Task: estimate the one-shot HSE06 on r2SCAN+rVV10 orbitals and geometries result for a free-standing (100) film of 7 cation layers cut from antipolar orthorhombic (Pbca) HfO2 (indexed on a 10.0 × 5.2 × 5.0 Å cell, bare) (remark: not checked against measurements).
Answer: surface energy (mean of both faces) 2.01 J/m2, energy relative to the bulk monoclinic (P21/c) phase 527.7 meV per cation and energy of the crystal that it was cut from relative to the bulk monoclinic (P21/c) phase 56.9 meV per cation

Q: What does r2SCAN+rVV10 give for TiCl4 adsorbed on bare 4H-SiC(11-20) (coverage 0.93 per nm², intact)?
A: The shortest bond from adsorbate Cl to surface Si is 2.16 Å, the shortest bond from adsorbate Ti to surface C is 2.00 Å and the largest change in Ti-Cl bond length on adsorption is 0.376 Å.

Task: estimate the HSE06 on r2SCAN geometries result for an In atom (bonded to 5 O; 3.91 Å from the defect) at an O vacancy (charge +2; the missing O was bonded to 1 Ga and 2 Zn; nearest metals Zn at 1.9 Å, Zn at 2.0 Å, Ga at 2.2 Å, Zn at 3.3 Å and Ga at 3.5 Å) in a-InGaZnO₄ (low density, 5.24 g/cc) (remark: such values missed their lab check, which had only other elements; a learned potential made the glass).
Answer: quadrupole coupling C_Q of ¹¹⁵In 162 MHz

Task: estimate the CCSD(T)//ωB97X-D3(BJ) result for the gas-phase dissociative electron attachment e⁻ + TeHMe → TeH⁻ + CH3 (remark: not checked against measurements).
Answer: thermochemical threshold energy at 0 K 0.17 eV

Q: What does ωB97M-V//ωB97X-D3(BJ) give for the gas-phase dissociative electron attachment e⁻ + S(NH2)2 → H2NS + NH2⁻ (remark: not checked against measurements)?
A: The thermochemical threshold energy at 0 K is 1.88 eV.

Task: estimate the HSE06-D3(BJ)//r2SCAN+rVV10 result for the reaction Ge2H6(g) → Ge2H5* + H* (dissociative adsorption) at neighbouring atoms of two dimers in one row (bare Si and bare Si) on otherwise H-terminated Si(001)-(2×1) (2.36 nm² surface cell) (remark: not checked against measurements).
Answer: adsorption energy before reaction (negative if bound) -0.65 eV and reaction energy (from the separated reactants to the product) -2.92 eV

Q: What does LAK on r2SCAN geometries give for an O vacancy (charge +1; the missing O was bonded to 1 Ga and 3 Zn; nearest metals Ga at 2.0 Å, Zn at 2.2 Å, Zn at 2.3 Å, Zn at 2.7 Å and Zn at 3.3 Å) in amorphous Ga-Zn-O with Ga:Zn = 1:2 (remark: not checked against measurements; a learned potential made the glass; this form is never the stable one in HSE06)?
A: The standard deviation of the whole ESR pattern from In, Ga and H hyperfine splittings is 94.4 mT, the standard deviation of the whole ESR pattern from In, Ga and H hyperfine splittings (without the nucleus that adds most) is 2.0 mT and the participation ratio of the spin (as a share of a cell of about 160 atoms) is 0.038.

Task: estimate the ωB97M-V//ωB97X-D3(BJ) result for gaseous V(OMe)4 (name: tetramethoxovanadium).
Answer: V 3d share of the orbital emptied by vertical ionization 78 %, O 2p share of the orbital emptied by vertical ionization 12 %, share of the orbital emptied by vertical ionization that lies outside the free atoms' occupied shells 5 % and root-mean-square radius of the orbital emptied by vertical ionization 1.1 Å

Q: What does r2SCAN+rVV10 give for Pca2₁ Hf₀.₅Zr₀.₅O₂ with 3.12% Co on cation sites, compensated by vacancies on 1.56% of O sites (all stresses relaxed to zero, one SQS model Zr₁₆Hf₁₅CoO₆₃, homogeneous (not domain-wall) switching with polar and spacer layers swapped) (remark: this method missed its lab check; real films switch at far lower fields)?
A: The intrinsic coercive field from the path's steepest slope (forward) is 11.6 MV/cm and the intrinsic coercive field from the path's steepest slope (backward) is 10.3 MV/cm.

Task: estimate the r2SCAN + SOC + Boltzmann transport with a constant mean free path result for Sc₃RhC₄ (space group Immm) (r²SCAN geometry, a < b < c setting) (remark: the same calculation in r2SCAN missed its lab check; the lattice has imaginary phonons at 295 K in one or more functionals; so anisotropic that a polycrystal's value can lie far from the mean).
Answer: apparent carrier density from the size of the mean Hall coefficient at 295 K 2.95 ×10²² cm⁻³ and Hall mobility at 295 K per nm of mean free path 1.18 cm²/(V s)

Q: What does RPBE//rev-vdW-DF2 give for CH₃C(CH₃)NCCH₃ adsorbed on the Al-terminated θ-CuAl₂(001) surface (remark: the same calculation in rev-vdW-DF2 missed its lab check)?
A: The formation energy (against CH4(g), NH3(g) and H2(g)) is 5.44 eV.

Q: What does PBEsol give for the (501) surface of RuAl (space group Pm-3m) (unreconstructed, vicinal to Al-ended (100), lowest-energy edge termination in PBEsol at midway chemical potentials, whose least coordinated atom is Al with 6 neighbours, with 0.5 more Al atoms per period than the crystal and its terraces would have) (remark: not checked against measurements)?
A: The surface energy (chemical potentials midway between the pure elements' limits) is 1.68 J/m2.